First-principles data

r²SCAN predicts that trigonal Li2PdZnGa2 (space group P-3m1) has an elastic shear modulus of 37 GPa and an elastic modulus of 96 GPa.